Simulation summary

We ran PBEsol + Landauer transport on Si at the symmetric (112̄1)[11̄00] tilt GB in Ru (hcp) (substituting for Ru, 1.19 solute atoms per nm²) (remark: the same calculation in r2SCAN missed its lab check on pure metals' clean boundaries; may not be converged) and found that its segregation-induced change in GB specific resistance is 0.090 fΩ m², its areal resistance is 0.488 fΩ m², its average probability of electron reflection is 43.2 % and its area-normalised Landauer conductance, G/A is 0.8858 ×10¹⁵ S/m².
When Mn at the Σ5 (210)[001] symmetric tilt grain boundary in bcc Mo (substituting for Mo, 1.13 solute atoms per nm²) is calculated with PBEsol + Landauer transport (remark: the same calculation in r2SCAN missed its lab check on pure metals' clean boundaries; what a magnetic solute adds depends strongly on the functional; the functionals differ on the solute's moment; may not be converged), the segregation-induced change in GB specific resistance is -0.029 fΩ m², the areal resistance is 0.878 fΩ m², the average probability of electron reflection is 52.4 % and the area-normalised Landauer conductance, G/A is 0.5963 ×10¹⁵ S/m².
We ran LAK + Landauer transport on H at the asymmetric 31° grain boundary (-5 -3 4)/(-3 2 1) in θ-CuAl2 (lowest arrangement found, 3.63 solute atoms per nm²) (remark: the same calculation in r2SCAN missed its lab check on pure metals' clean boundaries) and found that its segregation-induced change in GB specific resistance is 0.193 fΩ m², its areal resistance is 1.23 fΩ m², its ⟨R⟩ for electrons impinging from the (5̄ 3̄ 4) grain is 54.0 %, its ⟨R⟩ for electrons impinging from the (3̄ 2 1) grain is 52.6 % and its area-normalised Landauer conductance, G/A is 0.4341 ×10¹⁵ S/m².
When Mn_Al at the Σ5(310)[001] STGB in NiAl (CsCl structure) (3.86 solute atoms per nm²) is calculated with LDA + Landauer transport (remark: the same calculation in r2SCAN missed its lab check on pure metals' clean boundaries; what a magnetic solute adds depends strongly on the functional; may not be converged), the segregation-induced change in GB specific resistance is 0.124 fΩ m², the areal resistance is 0.673 fΩ m², the average probability of electron reflection is 40.4 % and the area-normalised Landauer conductance, G/A is 0.6007 ×10¹⁵ S/m².
We ran PBEsol + Landauer transport on B at the Σ11 (113)[1-10] symmetric tilt grain boundary in fcc Cu (interstitial, 3.14 solute atoms per nm²) (remark: the same calculation in r2SCAN missed its lab check on pure metals' clean boundaries; may not be converged) and found that its segregation-induced change in GB specific resistance is 0.204 fΩ m², its areal resistance is 0.269 fΩ m², its average probability of electron reflection is 23.4 % and its area-normalised Landauer conductance, G/A is 0.8704 ×10¹⁵ S/m².
When interstitial F at the Σ3 (112)[1-10] symmetric tilt grain boundary in CsCl-type RuAl (1.15 solute atoms per nm²) is calculated with r2SCAN + Landauer transport (remark: this method missed its lab check on pure metals' clean boundaries; may not be converged), the segregation-induced change in GB specific resistance is 0.128 fΩ m², the areal resistance is 0.783 fΩ m², the average probability of electron reflection is 51.6 % and the area-normalised Landauer conductance, G/A is 0.6587 ×10¹⁵ S/m².
We ran r2SCAN + Landauer transport on Ta in fcc Rh (at the Σ5 (001) twist GB) (substituting for Rh, 2.77 solute atoms per nm²) (remark: this method missed its lab check on pure metals' clean boundaries; the solute changed the boundary's structure; may not be converged) and found that its segregation-induced change in GB specific resistance is 0.111 fΩ m², its areal resistance is 0.509 fΩ m², its average probability of electron reflection is 54.8 % and its area-normalised Landauer conductance, G/A is 1.076 ×10¹⁵ S/m².
We ran LAK + Landauer transport on the C54 TiSi₂ (011) twin boundary with Sn substituting for Si (3.53 solute atoms per nm², with a the shortest axis and c the longest) (remark: the same calculation in r2SCAN missed its lab check on pure metals' clean boundaries; may not be converged) and found that its segregation-induced change in GB specific resistance is 0.164 fΩ m², its areal resistance is 0.978 fΩ m², its average probability of electron reflection is 37.6 % and its area-normalised Landauer conductance, G/A is 0.3842 ×10¹⁵ S/m².
When Cl segregated at the fcc Ir Σ5 (210)[001] symmetric tilt GB (substituting for Ir, 3.03 solute atoms per nm²) is calculated with PBEsol + spin-orbit coupling + Landauer transport (remark: the same calculation in r2SCAN missed its lab check on pure metals' clean boundaries; may not be converged), the segregation-induced change in GB specific resistance is 0.129 fΩ m², the areal resistance is 0.627 fΩ m², the average probability of electron reflection is 55.1 % and the area-normalised Landauer conductance, G/A is 0.8784 ×10¹⁵ S/m².
When Cl on the Al site at the Σ5 (310)[001] symmetric tilt grain boundary of L1_2 Al₃Sc (1.89 solute atoms per nm²) is calculated with r2SCAN + Landauer transport (remark: this method missed its lab check on pure metals' clean boundaries; may not be converged), the segregation-induced change in GB specific resistance is 0.010 fΩ m², the areal resistance is 1.80 fΩ m², the average probability of electron reflection is 51.0 % and the area-normalised Landauer conductance, G/A is 0.2831 ×10¹⁵ S/m².